Computed values

r2SCAN meta-GGA run on CaRh4As3 [P4/mmm] finished: NN Rh–As separation = 2.42 Å, NN Ca–As separation = 3.17 Å